- Ba3SnCl2 [Immm], (010) surface, 9.9 Å film: LDA D(E) averaged from about 0.2 eV below to about 0.2 eV above EF 0.436 states/eV per atom